{"formula": "TiF3", "sg": "Cmmm", "xc": "r2SCAN+U", "elastic tensor component C11 [GPa]": 164, "elastic tensor component C12 [GPa]": 127, "elastic tensor component C13 [GPa]": 19.4, "elastic tensor component C22 [GPa]": 188, "elastic tensor component C23 [GPa]": 20.0, "elastic tensor component C33 [GPa]": 274}
{"formula": "Na3CoMn3S8", "sg": "R-3m", "xc": "DFT (r2SCAN)", "magnetization [T]": 0.15, "spin polarization of the density of states at the Fermi level [%]": 32}
{"formula": "CaAg2Al2", "sg": "I4/mmm", "xc": "DFT (r2SCAN)", "unscreened plasma frequency [eV]": 6.51, "RMS Fermi velocity [×10⁵ m/s]": 8.51, "bulk resistivity × electron mean free path [×10⁻¹⁶ Ω m²]": 10.3, "minimum unscreened plasma frequency [eV]": 5.52, "maximum Drude plasma frequency [eV]": 6.95, "resistivity × MFP along the best axis [×10⁻¹⁶ Ω m²]": 9.06}
{"formula": "LaIr2In5", "sg": "Immm", "xc": "DFT (r2SCAN)", "avg. Bader charge (La) [e]": 1.63, "avg. Bader charge (Ir) [e]": -1.50, "avg. Bader charge (In) [e]": 0.27}